Simulation summary

* HgAl2S4 (I-4): r²SCAN density 3.99 g/cm³, energy above competing phases -31 meV/atom, cohesive energy 3.77 eV/atom [measured: density 4.11 g/cm³ (tetragonal, chalcopyrite type, X-ray density)]
* Sc8OsIn23 (P4/mmm): r²SCAN density 7.51 g/cm³, energy above competing phases 31 meV/atom, cohesive energy 3.35 eV/atom, states at Fermi level 0.44 per eV per atom
* MnPtZn2 (Pmmn): r²SCAN density 11.14 g/cm³, energy above competing phases -39 meV/atom, cohesive energy 3.46 eV/atom, states at Fermi level 0.28 per eV per atom
* Sc2O2S (scandium oxysulphide) (P6_3/mmc): r²SCAN density 3.78 g/cm³, energy above competing phases -34 meV/atom, cohesive energy 6.68 eV/atom
* Fe7Ni3 (P4/mmm): r²SCAN density 8.21 g/cm³, energy above competing phases 36 meV/atom, cohesive energy 4.70 eV/atom, states at Fermi level 0.71 per eV per atom
* Rb2AgPS4 (P-1): r²SCAN density 3.29 g/cm³, energy above competing phases -6 meV/atom, cohesive energy 3.34 eV/atom
* Mg2Zn (Cmcm): r²SCAN density 3.31 g/cm³, energy above competing phases 48 meV/atom, cohesive energy 1.67 eV/atom, states at Fermi level 0.30 per eV per atom
* Ag2SiS3 (P2_1/c): r²SCAN density 4.38 g/cm³, energy above competing phases 3 meV/atom, cohesive energy 3.68 eV/atom [measured: density 4.3988 g/cm³ (monoclinic, calculated from X-ray cell)]
* G-phase Mg6Ni16Si7: r2SCAN+rVV10 density 6.09 g/cm³, energy above competing phases -57 meV/atom, cohesive energy 4.78 eV/atom, states at Fermi level 0.58 per eV per atom
* Ba2CrMoO6 (I4/mmm): r2SCAN+U density 6.68 g/cm³, energy above competing phases 14 meV/atom
* Zr2Fe3Ge (P6_3/mmc): r²SCAN density 7.75 g/cm³, energy above competing phases 40 meV/atom, cohesive energy 5.27 eV/atom, states at Fermi level 0.45 per eV per atom
* BaSi(PO4)2 (C2/m): r2SCAN+rVV10 density 4.00 g/cm³, energy above competing phases -31 meV/atom, cohesive energy 5.96 eV/atom
* KMgBi (P4/nmm): r²SCAN density 4.48 g/cm³, energy above competing phases -148 meV/atom, cohesive energy 2.24 eV/atom
* Zr10In3Sb3 (P-62m): r²SCAN density 7.42 g/cm³, energy above competing phases 4 meV/atom, cohesive energy 5.09 eV/atom, states at Fermi level 0.48 per eV per atom
* SrPt5 (P6/mmm): r²SCAN density 15.75 g/cm³, energy above competing phases -47 meV/atom, cohesive energy 5.63 eV/atom, states at Fermi level 0.50 per eV per atom [measured: density 16.14 g/cm³ (Cu5Ca type)]
* α-Ga2O3 (R-3c): r2SCAN+U density 6.46 g/cm³, energy above competing phases 18 meV/atom [measured: density 6.44 g/cm³ (corundum, calculated from unit cell)]